Simulation summary

formula & space group & case & functional & remark & result \\
\hline
hafnium monosilicide & #62 & off-center O on the Si site & LAK + defect scattering theory & not checked against measurements; only the initial slope, as a whole at.% may add far less; spin-orbit coupling would change it & isotropic average of the dilute-limit defect resistivity per at.% 43.2 μΩ cm per at.% \\
aqueous Si–N bond cleavage in Si(NHSiH3)F2-NHSiH3 (Si3N4 cluster model) by H2O with the assistance of H3PO4 & - & 3 further explicit waters, etchant at 1 mol/L, associative path & ωB97M-V/SMD//B3LYP-D4 & this method missed its lab check; in ωB97M-V/SMD it lies below a neighboring minimum, so is no barrier from that side & Gibbs free energy of TS5 (H transfer) relative to the separated reactants at 25 °C -30.5 kJ mol⁻¹ \\
*SiClF2 → *SiF2 + *Cl on the Co/Si-terminated CoSi(100) facet & - & - & harmonic transition-state theory on r²SCAN+rVV10//rev-vdW-DF2 & the same calculation in rev-vdW-DF2 missed its lab check on barriers; the slab's lower magnetic state isn't used & 200 °C forward rate constant, log10(k/s⁻¹) 11.7; 300 °C forward rate constant, log10(k/s⁻¹) 12.0; 400 °C forward rate constant, log10(k/s⁻¹) 12.1; log10 of the site-normalized backward rate constant in s⁻¹ at unit coverages, 300 °C 12.8 \\
o-hafnium oxide & #29 & O_i, charge -1, spin 1/2, about C1 symmetry, nucleus: Hf with 8 O at 2.05 to 2.32 Å, 4.31 Å from the atom with the most spin & r²SCAN on HSE06 geometries & this charge is never the stable one; the electron may be partly the host's own & atomic spin population (Voronoi partitioning) 0.019 electrons \\
ordered Sc0.125Al0.875N & #8 & Ta_Al, an ordered alloy, on the 2a site with 4 N neighbours at a mean 1.91 Å, with the pure elements as reservoirs & HSE06 & a hybrid suits this metal reservoir poorly; not checked against measurements & defect formation enthalpy with the Fermi energy at midgap 1.82 eV; favoured charge state with the Fermi energy at the middle of the band gap 2 e; defect formation energy of the +2 charge state for E_F at the valence band edge -3.56 eV; defect formation energy of the +1 charge state for E_F at the valence band edge -0.27 eV; defect formation energy of the 0 charge state for E_F at the valence band edge 3.66 eV; defect formation energy of the -1 charge state for E_F at the valence band edge 8.33 eV \\
gaseous Al(tBu) & - & name: (tert-butyl)aluminium & binary-encounter-Bethe (BEB) theory on Hartree-Fock orbitals with an ωB97M-V threshold & not checked against measurements & ionization rate constant K_iz for Maxwellian electrons at T_e = 2 eV 1.3e-15 m³/s; ionization rate constant K_iz for Maxwellian electrons at T_e = 3 eV 6.4e-15 m³/s; ionization rate constant K_iz for Maxwellian electrons at T_e = 5 eV 3e-14 m³/s; ionization rate constant K_iz for Maxwellian electrons at T_e = 10 eV 1.2e-13 m³/s \\
N on O's site in a stack of orthorhombic Hf0.5Zr0.5O2 between W(001) electrodes with 6.0 more O per nm² & - & 1.3 Å from the electrode's outer plane at interface 2, at a site bonded to 1 Hf + 2 W, 7.5×10¹³ per cm² & r2SCAN & one site in one model; only its sign was checked against measurements & electron barrier shift (positive for an increase in effective work function) 0.05 eV \\
W (110), bare & - & HfI4 adsorbed on a full inhibitor layer of acetylacetone (enol) (bound by Hacac → C5H7O2* + ½ H2; 2.7 per nm²), 1.48 nm² cell & transition-state theory on optB88-vdW//r²SCAN+rVV10 & not checked against measurements; with estimated vibrations & log10 of the molecular desorption rate constant in s⁻¹ at 150 °C 11.0; log10 of the molecular desorption rate constant in s⁻¹ at 250 °C 12.4 \\
4H-silicon carbide & #186 & Ni_Si, 4H polytype, charge +1, spin 1/2, on the hexagonal site of Si, about Cs symmetry, nucleus: Ni with 4 C at 1.92 to 1.94 Å, part of the defect and with the most spin & r²SCAN on HSE06 geometries & transition-metal guests' couplings missed their lab check; much of the isotropic part may be the PAW potential's error; the orbital term is left out, and may be large & isotropic component of the nickel-61 hyperfine tensor 30.6 MHz \\
atomic O adsorbed on α-cristobalite SiO2(101) with 4.9 Si-CH3 per nm² & - & coverage 0.61 per nm² & RPBE-D3//r²SCAN+rVV10 & not checked against measurements; at best metastable, as a reacted form is lower in r2SCAN+rVV10 & adsorption energy E_ads (negative = exothermic) -0.14 eV; adsorption energy relative to ½ O2 2.75 eV \\
vacant O site with 2 fluorine atoms introduced, located close to where amorphous Al2O3 meets the (001) face of bixbyite In2O3 & - & 5.2 Å into the amorphous Al2O3 from interface 1 & HSE06 & one site in one model; not checked against measurements & passivation energy gain relative to 2 free F atoms (positive = bound), for charge 0 both with and without the added atoms 11.74 eV \\
wurtzite ZnO with uncompensated vacancies on 2.08% of the O sites & - & stress-free, Zn48O47 cell, single domain & LDA & not checked against measurements & elastic stiffness coefficient c11 (Voigt notation) 214 GPa; elastic stiffness coefficient c12 (Voigt notation) 131 GPa; elastic stiffness coefficient c13 (Voigt notation) 116 GPa; elastic stiffness coefficient c33 (Voigt notation) 232 GPa; elastic stiffness coefficient c44 (Voigt notation) 38 GPa \\